Crystal, Case, Theory, Remark, Result
"metal-insulator-metal stack (amorphous ZrO₂, TiN(001) electrodes)", mean line of the regular O atoms 3 to 5.5 Å from the metal in the amorphous ZrO2 in a stack, PBEsol ΔSCF on r2SCAN geometries, "one small model of the interface; the stack has a lower, rebuilt form; the oxide's binding energies are probably too high", "E_B(O 1s) relative to E_F, calibrated to one measured peak 530.88 eV"
H at an interstitial site in amorphous In-Ga oxide (In:Ga = 1:2 at. ratio), mean over samples, HISS, "a learned potential made the glass; the activation energy is too high, to judge by measurements", "long-range migration barrier from the lowest-energy site, charge state +1 1.53 eV"
AlN in the NaCl (B1) structure containing 4.17% calcium and 4.17% hafnium on the metal sites, "stress-free, one quasi-random Al44Ca2Hf2N48 cell", r2SCAN+rVV10, -, cell volume normalized per cation site 17.30 Å³
clean W(110), "ordered monolayer of the thiol C12H23F3S (R-SH → RS* + ½ H2, R = 12,12,12-trifluorododecyl)", r2SCAN+rVV10 on rev-vdW-DF2 geometries, "not checked against measurements; a small difference, which magnifies errors", reaction energy per additional molecule as coverage goes from 3.54 to 4.04 nm⁻² (negative if favourable) -3.4 eV; reaction energy per additional molecule as coverage goes from 4.04 to 4.72 nm⁻² (negative if favourable) -3.7 eV
gaseous SiS2⁺, "doublet, cation of: silicon disulfide", ωB97X-D3(BJ), -, harmonic wavenumber of normal mode 1 of 4 in order of increasing frequency 130 1/cm; harmonic wavenumber of normal mode 2 of 4 in order of increasing frequency 163 1/cm; harmonic wavenumber of normal mode 3 of 4 in order of increasing frequency 422 1/cm; harmonic wavenumber of normal mode 4 of 4 in order of increasing frequency 631 1/cm
gaseous CBrI2, name: bromodiiodomethyl radical, CCSD(T)//ωB97X-D3(BJ), -, ionization energy (adiabatic) 7.57 eV
reaction Ti(N(CH3)2)N* + H* → TiN* + HN(CH3)2* on N/Ti-terminated TiN(100), -, r2SCAN+rVV10//rev-vdW-DF2, this method puts whole depositions too far uphill, Δ_rE for separately adsorbed species 0.96 eV
amorphous WO3 with 4.1 OH per nm² (a model of tungsten's native oxide), "reaction OH* + BuPO3H2 → O2P(OH)Bu* + H2O (BuPO3H2 = butylphosphonic acid), 1.46 nm² cell, gas at 10 Pa", transition-state theory on optB88-vdW//r2SCAN+rVV10, "r2SCAN+rVV10 missed its lab check on sticking probabilities; an upper limit; from a constrained structure, not a true saddle; one patch of a glass that a learned potential made; with estimated vibrations", "Arrhenius E_a of the reaction from the adsorbed state at 250 °C 1.08 eV; log10 of the surface reaction rate constant relative to the adsorbed state, k in s⁻¹, T = 250 °C 1.6; log10 of the reactive uptake coefficient at 250 °C -1.5"
amorphous InGaZnO₄, "Zn atom (bonded to 4 O at 1.99 to 2.02 Å), defect-free, quenched sample 7", r2SCAN with semicore states, such values missed their lab check; a learned potential made the glass, ⁶⁷Zn quadrupole coupling constant (C_Q) 16.8 MHz
Mo(CO)₅⁺ + PF₃ + 2e⁻ channel in electron ionization of gas-phase Mo(CO)₅(PF₃), -, PBE0-D3(BJ)//ωB97X-D3(BJ), not checked against measurements, thermodynamic threshold (T = 0 K) 9.95 eV
gas-phase fragmentation of the RuOBr₄⁻ anion to RuOBr₃⁻ and atomic bromine, -, ωB97M-V//ωB97X-D3(BJ), "not checked against measurements; unsure, as CCSD(T) disagrees", dissociation energy at 0 K 1.38 eV
gaseous ReO3Cl⁻, "doublet, anion of: chlorotrioxorhenium", ωB97X-D3(BJ), -, maximum Hirshfeld N_α − N_β on one O atom 0.33; unpaired spin population on chlorine from Hirshfeld analysis 0.07
"gaseous (1,3-cyclohexadiene)(methylcyclopentadienyl)iridium (Ir(MeCp)(chd))", "C atom (bonded to H, 2 C and Ir; C-C 1.43 to 1.44 Å, C-Ir 2.11 Å; one of 2 alike), isolated molecule", r2SCAN ΔSCF on r2SCAN+rVV10 geometries, "its lab check passed, but lacked some of these elements", "C 1s XPS binding energy on the vacuum scale with single-line experimental calibration 289.94 eV; ΔBE(C 1s) vs. gas-phase CH₄ (reference C bonded to 4 H) -0.90 eV; initial-state component of the C 1s binding energy shift with respect to C coordinated by 4 H atoms in gaseous CH₄ 0.86 eV; C 1s BE shift due to final-state effects, referenced to C with 4 bonded H neighbors in CH₄ vapor -1.76 eV"
vacant O site in amorphous In–Zn oxide (In:Zn = 1:1), 162-atom sample no. 4, HSE06 + transition-state theory with r2SCAN prefactors, a learned potential made the glass; not checked against measurements; the highest saddle's energy is only estimated, "log₁₀ D_eff (cm² s⁻¹) at 400 °C, accounting for trapping in charge state 0, with the Fermi level at the conduction-band minimum -12.2"
"Cu₂O(100) surface bearing 5.6 bridging OH groups per nm², representing the native oxide of copper", "reaction O-H* + Zr(NMe2)4 → O-Zr(NMe2)3* + HNMe2 (Zr(NMe2)4 = tetrakis(dimethylamido)zirconium), 1.43 nm² cell", r2SCAN+rVV10, not checked against measurements, E(adsorbed products) − E(separated reactants) -2.41 eV; overall energy change of reaction from isolated reactants to isolated products -1.78 eV; by-product desorption energy 0.62 eV
diamond cubic silicon, "Hᵢ-Pt_Si complex, net spin 0 μB at charge +1 and 1 μB at charge 0", r²SCAN, "other motions may carry the capture; such barriers missed their lab check, and real ones can be far lower", "nonradiative hole capture barrier in the Marcus approximation, charge state 0 before capture 0.01 eV"